Calculated properties

Q: What does DFT (r2SCAN) give for a neutral vanadium-on-titanium antisite (site 2 of 3) in Ti3VSi2Ge2 in Pmmm (32-atom cell)?
A: The mean outward shift of the defect site's first shell of neighbours is -0.033 Å and the largest shift of a host atom is 0.043 Å.

Q: What does PBEsol+DMFT give for bismuth incorporated on the manganese sublattice (Bi_{Mn}) in L12 MnPt3 (1 in 8)?
A: The largest lasting moment of a d shell in the paramagnet is 3.947 μB and the largest instantaneous moment of a d shell is 4.051 μB.

Q: What does BLYP give for the (110) surface of ScIrCoGa in F-43m (12.9 Å film)?
A: The work function is 3.84 eV.

Q: What does DFT-PBEsol give for magnesium incorporated on the zinc sublattice (Mg_{Zn}) (8-fold site) in Au5AgZn4 in P4/mmm (1 in 16)?
A: The substitution energy is -0.78 eV.

Task: estimate the r²SCAN+rVV10 result for a (010)-oriented surface of PdNiTe in Pnma (3.7 Å film).
Answer: surface energy 0.94 J/m²

Task: estimate the DFT (r2SCAN) result for a (001)-oriented surface of Ag3Sn4 in C2/m (16.6 Å film).
Answer: work function 4.24 eV

Task: estimate the DFT (LDA) result for tin incorporated on the gallium sublattice (Sn_{Ga}) (site 2 of 8) in Ga8Se5S3 in P3m1 (1 in 24) (remark: doubtful: it includes the strain energy of another functional's geometry).
Answer: substitution energy 1.54 eV

Task: estimate the DFT-PBEsol result for Ni substituting for Fe (next to 8 Fe) in Fe5Al in C2/m (1 in 20).
Answer: density of states within about 0.4 eV of the Fermi level 1.054 states/eV per atom, spin polarisation near the Fermi level -20.21 %, net spin moment of the cell 37.61 μB and largest spin moment on one atom 2.229 μB

Task: estimate the DFT (r2SCAN) result for FeBi2HfO6 in P21/c.
Answer: hole mass (harmonic mean over directions) 5.112 m_e and largest spin moment on one atom 3.536 μB

Task: estimate the DFT (r2SCAN) result for a (10-10)-oriented surface of Mg3IrGa3Ge2 in P-62m (17.7 Å film).
Answer: surface energy 0.82 J/m²

Task: estimate the LDA+SOC result for CoMnVS4 in Cm.
Answer: net moment 0.15 μB per atom

Task: estimate the vdW-DF result for LaScRhSi2 in I-4m2 (remark: doubtful: it includes the strain energy of another functional's geometry).
Answer: energy of formation -0.85 eV per atom

Q: What does PBEsol+D3(BJ) give for lead incorporated on the tin sublattice (Pb_{Sn}) (next to 2 Si and 2 Sn) in Sn4Ge3Si5 in Pm (1 in 8) (remark: doubtful: it includes the strain energy of another functional's geometry)?
A: The substitution energy is 0.71 eV.

Task: estimate the MS-B86bl result for a neutral vacant gallium site (Va_{Ga}) (site 3 of 3) in InGa2AlAs4 in Pmm2 (32-atom cell).
Answer: calculated widest gap near the Fermi level 0.572 eV and calculated gap between filled and empty levels 0.000 eV

Task: estimate the DFT (r2SCAN) result for Al2S2Se in I41md.
Answer: lattice constant a 6.855 Å, lattice constant c 10.41 Å, density 2.675 g/cm³, mean distance to the nearest neighbour 2.285 Å and mean distance from S to its 3 nearest neighbours 2.295 Å

Task: estimate the hybrid DFT (HSE06) result for La2Ir2ZnPd in C2/m.
Answer: transverse speed of sound in a polycrystal 1.941 km/s and elastic Debye temperature 242.1 K

Q: What does r²SCAN+rVV10 give for a (001)-oriented surface of Pb2STe in C2/m (21.5 Å film)?
A: The electron affinity is 3.52 eV.

Q: What does DFT (r2SCAN) give for indium incorporated on the mercury sublattice (In_{Hg}) in KHgC2N2I in Cmcm (1 in 6)?
A: The lattice constant a is 4.457 Å, the lattice constant b is 16.56 Å, the lattice constant c is 9.452 Å, the mean distance from the doped site to its 2 nearest neighbours is 2.440 Å and the change in volume per atom is -0.054 %.

Q: What does DFT (LDA) give for Ca5Mg4Al in P4/mmm?
A: The density of states within about 0.4 eV of the Fermi level is 0.775 states/eV per atom.

Q: What does rev-vdW-DF2 give for lead incorporated on the bismuth sublattice (Pb_{Bi}) in Ba2Bi in I4/mmm (1 in 10) (remark: doubtful: the average over energy may be far from the value at the Fermi level itself, and can even change the other way)?
A: The density of states within about 0.4 eV of the Fermi level is 0.571 states/eV per atom.

Task: estimate the MACE-MPA-0 (machine-learned potential) result for Hf4Ta3NbN4 in I4mm.
Answer: transverse speed of sound in a polycrystal 2.811 km/s and elastic Debye temperature 389.3 K

Q: What does TM give for a neutral Ta vacancy (site 1 of 2) in Ti3Ta2Nb2Ru7 in Pm (28-atom cell)?
A: The density of states within about 0.4 eV of the Fermi level is 0.624 states/eV per atom.

Q: What does TM give for lutetium scandate in P63/mmc?
A: The calculated band gap is 3.04 eV.

Task: estimate the DFT (r2SCAN) result for Ta substituting for Pt (site 1 of 2) in Pt3Al in I4/mcm (1 in 24).
Answer: lattice constant a 5.532 Å, lattice constant c 7.767 Å, mean distance from the doped site to its 12 nearest neighbours 2.773 Å and change in volume per atom 0.712 %

Q: What does BEEF-vdW give for a (10-10)-oriented surface of CaZnGe in P-62m (11.9 Å film)?
A: The work function is 2.97 eV.

Q: What does DFT (LDA) give for Ti3AlN in Cmcm?
A: The volume is 13.2 Å³ per atom.

Q: What does DD-r²SCANH give for InGa3P2As2 in P-4m2?
A: The calculated widest gap near the Fermi level is 1.595 eV and the calculated gap between filled and empty levels is 1.595 eV.

Q: What does r²SCAN+SOC give for zirconium incorporated on the hafnium sublattice (Zr_{Hf}) in Y2HfN3 in P-3m1 (1 in 4)?
A: The substitution energy is -0.02 eV.

Q: What does r²SCANh give for rhenium incorporated on the copper sublattice (Re_{Cu}) in MgCu2SiS4 in Pmn21 (1 in 8) (remark: doubtful: differences from other cells or methods may come from unequal k-meshes, smearings or other settings)?
A: The largest spin moment on one atom is 1.310 μB.

Q: What does DFT (r2SCAN) give for phosphorus incorporated on the arsenic sublattice (P_{As}) in Sr2Mn3As2O2 in C2/m (1 in 8)?
A: The lattice constant a is 5.821 Å, the lattice constant b is 5.823 Å, the lattice constant c is 9.955 Å, the mean distance from the doped site to its 4 nearest neighbours is 2.514 Å and the change in volume per atom is -0.495 %.

Task: estimate the rev-vdW-DF2 result for the (110) surface of HfCu4Zn4 in I4/mmm (11.9 Å film).
Answer: work function 4.71 eV

Task: estimate the HSE12 result for NiGaSn2O6 in R3.
Answer: calculated band gap 0.00 eV